compound & space group & system & functional & remark & highest phonon wavenumber at q = 0 (without LO–TO splitting) [cm^-1] \\
\hline
trigonal BaTeWO6 & P3 & - & DFT-PBEsol & without LO-TO splitting & 872 \\
monoclinic Ag2ZnSiO4 & Pc & -1% uniaxial strain along [001] & DFT-HSE06 & without LO-TO splitting & 933 \\